Simulation summary

Within r2SCAN meta-GGA, orthorhombic Zr15N16 (Pmma) is found to have a heat of formation of -1.89 eV atom⁻¹.